Simulation summary

When La2Pd3Al5 (Ibam) is calculated with r²SCAN, the La 5d PDOS at EF (states/eV/La atom) is 0.78, the La 4f PDOS at EF (states/eV/La atom) is 0.079, the Pd 4d PDOS at EF (states/eV/Pd atom) is 0.23 and the Al 3p PDOS at EF (states/eV/Al atom) is 0.42.

When ScHf5N3 (C2/m, No. 12) is calculated with r²SCAN, the Sc 3d PDOS at EF (states/eV/Sc atom) is 0.49, the Hf 5d PDOS at EF (states/eV/Hf atom) is 0.47 and the N 2p PDOS at EF (states/eV/N atom) is 0.075.

When Ba2MgIn7 (P-4m2, No. 115) is calculated with r²SCAN, the Ba 5d PDOS at EF (states/eV/Ba atom) is 0.28, the In 5s PDOS at EF (states/eV/In atom) is 0.046 and the In 5p PDOS at EF (states/eV/In atom) is 0.23.

When Sc2CoNi (P4/mmm, No. 123) is calculated with r²SCAN, the Sc 3d PDOS at EF (states/eV/Sc atom) is 0.36, the Co 3d PDOS at EF (states/eV/Co atom) is 0.12 and the Ni 3d PDOS at EF (states/eV/Ni atom) is 0.24.

We ran r²SCAN on Y3Cu2In (P4/mmm, No. 123) and found that its Y 4d PDOS at EF (states/eV/Y atom) is 0.85, its Cu 3d PDOS at EF (states/eV/Cu atom) is 0.11, its In 5s PDOS at EF (states/eV/In atom) is 0.026 and its In 5p PDOS at EF (states/eV/In atom) is 0.34.

When La2IrPd3Sn4 (P-4m2, No. 115) is calculated with r²SCAN, the La 5d PDOS at EF (states/eV/La atom) is 0.79, the La 4f PDOS at EF (states/eV/La atom) is 0.091, the Ir 5d PDOS at EF (states/eV/Ir atom) is 0.80, the Pd 4d PDOS at EF (states/eV/Pd atom) is 0.24, the Sn 5s PDOS at EF (states/eV/Sn atom) is 0.045 and the Sn 5p PDOS at EF (states/eV/Sn atom) is 0.39.

When Zr2MnB2 (P4/mbm, No. 127) is calculated with r²SCAN, the Zr 4d PDOS at EF (states/eV/Zr atom) is 0.81, the Mn 3d PDOS at EF (states/eV/Mn atom) is 1.29 and the B 2p PDOS at EF (states/eV/B atom) is 0.19.

We ran r²SCAN on Sr3In4Sn4 (Immm, No. 71) and found that its Sr 4d PDOS at EF (states/eV/Sr atom) is 0.25, its In 5s PDOS at EF (states/eV/In atom) is 0.14, its In 5p PDOS at EF (states/eV/In atom) is 0.25, its Sn 5s PDOS at EF (states/eV/Sn atom) is 0.072 and its Sn 5p PDOS at EF (states/eV/Sn atom) is 0.29.

When Zr3Cr2Mn7 (R-3m, No. 166) is calculated with r²SCAN, the Zr 4d PDOS at EF (states/eV/Zr atom) is 0.80, the Cr 3d PDOS at EF (states/eV/Cr atom) is 0.58 and the Mn 3d PDOS at EF (states/eV/Mn atom) is 0.53.

We ran r2SCAN+rVV10 on K4TlPu3Se8 (R-3m, No. 166) and found that its Tl 6s PDOS at EF (states/eV/Tl atom) is 1.04, its Tl 6p PDOS at EF (states/eV/Tl atom) is 0.022, its Pu 6d PDOS at EF (states/eV/Pu atom) is 0.19, its Pu 5f PDOS at EF (states/eV/Pu atom) is 3.97 and its Se 4p PDOS at EF (states/eV/Se atom) is 0.24.

When Ag8SeS2 (C2/m, No. 12) is calculated with r²SCAN, the Ag 4d PDOS at EF (states/eV/Ag atom) is 0.042, the Se 4p PDOS at EF (states/eV/Se atom) is 0.38 and the S 3p PDOS at EF (states/eV/S atom) is 0.18.

We ran r²SCAN on NbCo4Ag (F-43m) and found that its Nb 4d PDOS at EF (states/eV/Nb atom) is 0.53, its Co 3d PDOS at EF (states/eV/Co atom) is 1.24 and its Ag 4d PDOS at EF (states/eV/Ag atom) is 0.083.